Computed values

When a bilayer of BiTeI (I-Bi-Te from the bottom) on BiTeI (Te-Bi-I from the bottom) in AbC AbC stacking (sites labeled bottom to top, uppercase for anions and lowercase for cations) is calculated with optB86b-vdW (remark: not checked against measurements), the interlayer shear frequency ω_S in the rigid-layer model is 10.8 cm⁻¹ and the rigid-layer LBM frequency is 21.0 cm⁻¹.
We ran optB86b-vdW on a bilayer of α-In2Se3-type Ga2Te3 (fourfold side down) on α-In2Se3-type Ga2Te3 (fourfold side up) in AcBbA CbBaC stacking (sites labeled bottom to top, uppercase for anions and lowercase for cations) (remark: not checked against measurements; rough, as the gap is nearly or fully closed; a layer's own planes slip at some shifts, so it may keep its form only by symmetry) and found that its interlayer shear frequency ω_S in the rigid-layer model is 12.6 cm⁻¹ and its rigid-layer LBM frequency is 18.5 cm⁻¹.